Calculated properties

compound  space group  observed  method  result
CuScSnTeSe2  Cmcm  -  r2SCAN shifted to the HSE06 gap  refractive index in the long-wavelength limit 3.61; high-frequency relative permittivity 13.0; index of refraction at 589 nm 4.78; birefringence in the long-wavelength limit 0.211; optical anisotropy Δn (589 nm) 0.443; threshold energy for direct absorption of 1 per micrometer 1.57 eV
Rh4SiAs3  Pm  -  r²SCAN  lightness in the CIE L*a*b* color space 77; a* coordinate in CIELAB color space -1; colour coordinate b* 2; C* value in CIELAB color space 2
monoclinic Ge₂MgRh₂  P2₁/m, #11  -  r²SCAN  mean ε2 over 800–2500 nm (interband only, no Drude term) 21
Ra2CuWO6  I4/mmm  -  r²SCAN  computed E_g (direct) 1.55 eV; computed band gap with SOC 1.52 eV
CuInGeSe4  I-4  CuInGeSe4 (tetragonal): band gap 1.23 eV  HSE  computed band gap 1.74 eV
triclinic As₂Co₂CuO₈  P1̄, #2  -  r2SCAN+U shifted to the HSE06 gap  refractive index in the long-wavelength limit 1.86; high-frequency relative permittivity 3.44; index of refraction at 589 nm 1.90; birefringence in the long-wavelength limit 0.129; optical anisotropy Δn (589 nm) 0.156; V-number 27
monoclinic NaO₄SrV  P2₁/c, #14  -  r²SCAN  effective electron mass in the a direction 7.6 mₑ; m_e* along b 22 mₑ; effective electron mass along c* 30 mₑ
Sr2ErReO6  Fm-3m  -  r²SCAN  B/G 2.45; longitudinal sound velocity 5.81 km/s; transverse sound velocity 2.99 km/s; average sound velocity 3.35 km/s; Θ_D 414 K; glass limit of κ_lat 1.1 W m-1 K-1
SmTbO2Br2  P4mm  -  r2SCAN+rVV10  hole effective mass in the ab plane 2.1 mₑ; m_h* (∥ c) 1.5 mₑ
AgAu2  Pnma  -  r²SCAN  Ag 4d PDOS per atom integrated over occupied states 9.9; centre of gravity of the occupied Ag 4d states with respect to the Fermi energy -4.59 eV; Au 5d PDOS per atom integrated over occupied states 9.8; centre of gravity of the occupied Au 5d states with respect to the Fermi energy -4.28 eV
orthorhombic Cs₃IO₅  Cmcm, #63  -  r2SCAN shifted to the HSE06 gap  refractive index in the long-wavelength limit 1.73; high-frequency relative permittivity 2.99; index of refraction at 589 nm 1.76; birefringence in the long-wavelength limit 0.032; optical anisotropy Δn (589 nm) 0.036; V-number 42
orthorhombic Ga₂Ru₃Sc  Cmmm, #65  -  r²SCAN  real dielectric function ε_1(633 nm) 4.0; imaginary part of the dielectric function at 633 nm 13